Calculated properties

Q: What does r²SCAN+rVV10 give for melt-quenched amorphous As15Te34Se51 (at.%) (remark: a learned potential made the glass)?
A: The average Z*(As) is 1.71 e, the average Z*(Se) is -0.93 e and the average Z*(Te) is 0.65 e.